A (001)-oriented surface of Hf4AuS8 in No. 216 (t_film = 10.4 Å) was studied in HSE06 hybrid DFT (remark: doubtful: it includes the strain energy of another functional's geometry), where its surface energy σ equals 0.31 J/m^2.
Within PET-MAD-S 1.6 (machine-learned potential), a (11-20)-oriented surface of BaAg2 in No. 191 (t_film = 12.0 Å) is found to have a surface energy σ of 0.65 J/m^2.
Within r2SCAN meta-GGA, a (010)-oriented surface of NiIn2 in No. 70 (t_film = 9.4 Å) is found to have a surface energy σ of 0.80 J/m^2.
The (001) surface of Ta6W5Al in Immm (6.8 Å film) was studied in DFT (PBEsol), where its surface energy σ equals 3.24 J/m^2.
Within HSE06 hybrid DFT, a (10-10)-oriented surface of PtAs in No. 194 (t_film = 6.7 Å) (remark: doubtful: it includes the strain energy of another functional's geometry) is found to have a surface energy σ of 0.59 J/m^2.
Within r2SCAN meta-GGA, a (010)-oriented surface of In3P2As in No. 9 (t_film = 12.6 Å) is found to have a surface energy σ of 0.64 J/m^2.
Within DFT (PBEsol), the (110) surface of HfCoNiGa in F-43m (8.5 Å film) is found to have a surface energy σ of 1.91 J/m^2.
Within DFT (PBEsol), a (10-10)-oriented surface of Ti6NO in No. 163 (t_film = 8.9 Å) is found to have a surface energy σ of 2.16 J/m^2.
A (010)-oriented surface of Mg2AgInSe4 in No. 8 (t_film = 10.6 Å) was studied in PET-OMAD-S (machine-learned potential), where its surface energy σ equals 0.37 J/m^2.
A (100)-oriented surface of LaRhSn2 in No. 63 (t_film = 6.8 Å) was studied in DFT (PBEsol), where its surface energy σ equals 1.16 J/m^2.
A (100)-oriented surface of Cs2VF4 in No. 139 (t_film = 6.3 Å) was studied in r2SCAN meta-GGA (remark: not the ground state), where its surface energy σ equals 0.44 J/m^2.
A (010)-oriented surface of Ca2CuGe2 in No. 12 (t_film = 6.5 Å) was studied in r2SCAN meta-GGA, where its surface energy σ equals 1.18 J/m^2.
Within SCAN+rVV10, a (100)-oriented surface of TaAu5 in No. 12 (t_film = 11.9 Å) (remark: doubtful: it includes the strain energy of another functional's geometry) is found to have a surface energy σ of 1.25 J/m^2.
A (11-20)-oriented surface of BaSrPt in No. 156 (t_film = 4.4 Å) was studied in r2SCAN+D3(BJ), where its surface energy σ equals 0.61 J/m^2.
A (001)-oriented surface of MgCd2S3 in No. 71 (t_film = 11.3 Å) was studied in rev-vdW-DF2 (remark: doubtful: it includes the strain energy of another functional's geometry), where its surface energy σ equals 0.82 J/m^2.
A (100)-oriented surface of Sr6MgAg in No. 139 (t_film = 14.3 Å) was studied in BLYP (remark: doubtful: it includes the strain energy of another functional's geometry), where its surface energy σ equals 0.40 J/m^2.
A (10-10)-oriented surface of Sc2ZrAl6 in No. 191 (t_film = 13.3 Å) was studied in r2SCAN+rVV10, where its surface energy σ equals 1.51 J/m^2.
Within r2SCAN meta-GGA, the (10-11) surface of LaAg8Te6 in R-3 (12.6 Å film) is found to have a surface energy σ of 0.31 J/m^2.
Within mBEEF, a (11-20)-oriented surface of barium hexafluoroplumbate in No. 148 (t_film = 3.7 Å) (remark: doubtful: it includes the strain energy of another functional's geometry) is found to have a surface energy σ of 0.28 J/m^2.
Within PET-OMat-S (machine-learned potential), a (100)-oriented surface of WVO4 in No. 31 (t_film = 5.6 Å) is found to have a surface energy σ of 1.65 J/m^2.
A (100)-oriented surface of GaAl4N5 in No. 82 (t_film = 10.4 Å) was studied in PBEsol+D3(BJ) (remark: doubtful: it includes the strain energy of another functional's geometry), where its surface energy σ equals 4.73 J/m^2.
Within r2SCAN meta-GGA, a (11-20)-oriented surface of ScCrAs2 in No. 166 (t_film = 7.5 Å) is found to have a surface energy σ of 1.35 J/m^2.
Within TM, a (110)-oriented surface of BaCaZnAs2 in No. 36 (t_film = 16.7 Å) (remark: doubtful: it includes the strain energy of another functional's geometry) is found to have a surface energy σ of 1.00 J/m^2.
Within DFT (PBEsol), the (10-10) surface of IrAlF6 in R-3 (7.1 Å film) is found to have a surface energy σ of 1.23 J/m^2.